1. In2TeSe, 2D form: DFT-LDA CBM effective mass 0.16 m_e
2. sinoite (disilicon dinitride oxide), +1% biaxial (001) strain at constant perpendicular cell length: revPBE+D3(BJ) CBM effective mass 0.48 m_e
3. Cu3Ag3N2 [P-4m2], -0.75% uniaxial deformation along [110]: DFT-LDA CBM effective mass 0.62 m_e
4. SnHfSSe3 [P3m1]: DFT-LDA (remark: doubtful: the gap is so narrow that the bands may be inverted) CBM effective mass 0.38 m_e